First-principles data

Calculations on Sn4SeTe7 in Cm with rVV10 (remark: doubtful: it relaxed to a cell whose proportions differ from the given one's by over 8%) yield a ΔHf of -0.09 eV/atom.
Calculations on ordered In0.4Ga0.2Al0.4Sb in R3m, No. 160 with PET-MAD-S 1.6 (machine-learned potential) yield an average volume per atom of 31.5 A^3/atom.
With MACE-MPA-0 (machine-learned potential), we obtain for ZnRh2Pt in I4/mmm a wavenumber of the lowest-lying optical phonon at the Brillouin zone centre (negative if imaginary) of 116.6 1/cm.
With DFT (r2SCAN), we obtain for Ga2AlBAs4 in R3m, No. 160 a harmonic average of the effective mass of holes over crystal directions of 0.143 m₀.
With DFT (r2SCAN), we obtain for Ga3AlP2Sb2 in R3m (on the lattice of Ga3AlP2As2) a calculated bandgap energy of 0.00 eV.
With vdW-DF, we obtain for TaRuCu2 in I4/mmm a ΔHf of -0.08 eV/atom.
With BLYP+D4+SOC, we obtain for FrLi3S2 in P-3m1, No. 164 a me* of 0.40 m₀.
With PET-OMat-S (machine-learned potential), we obtain for IrPt2Fe in Pmmm, No. 47 (remark: not the ground state) a G_VRH of 91.86 GPa, a modulus of elasticity (Hill average) of 240.3 GPa, a Poisson's ratio (Voigt–Reuss–Hill average) of 0.308, a vL (polycrystal) of 4.270 km s⁻¹, a shear sound speed (polycrystalline) of 2.249 km s⁻¹ and a Debye temperature from elastic constants of 306.4 K.
With DFT (r2SCAN), we obtain for Zr2Nb2VN5 in P3m1, No. 156 (using the Ta2Nb2VN5 cell parameters) an ab-plane electron-phonon resistivity at 300 K of 24.96 μΩ-cm, a phonon contribution to the c-axis resistivity at 300 K of 129.7 μΩ-cm, an electron-phonon coupling constant λ of 0.360 and an electronic mean free path ℓ at 300 K of 7.273 nm.
Calculations on SnAs in C2/m with HISS yield a calculated bandgap energy of 0.71 eV.
With PET-MAD-S 1.6 (machine-learned potential), we obtain for W2IrPt in P4/mmm (remark: without LO-TO splitting) a highest Γ-point phonon frequency of 188 1/cm.
Calculations on PbGe3Se2Te2 in Cm, No. 8 with hybrid DFT (HSE06) yield an average volume per atom of 27.4 A^3/atom.
Calculations on SnTiO3 in P21/m, No. 11 with DFT (r2SCAN) (remark: doubtful) yield a me* of 3.44 m₀.
Calculations on LiFeF6 in R-3, No. 148 (using the LiOsF6 cell parameters) with DFT (r2SCAN) (remark: doubtful: two programs disagree under PBEsol) yield a largest atomic spin magnetic moment of 2.392 μ_B.
Calculations on In3Ga2P4Sb in R3m (-0.8% biaxial strain in the (0001) plane) with DFT (r2SCAN) yield an average volume per atom of 24.9 A^3/atom.
Calculations on WIr2Si2 in P-3m1 with DFT (PBEsol) yield an average volume per atom of 14.7 A^3/atom.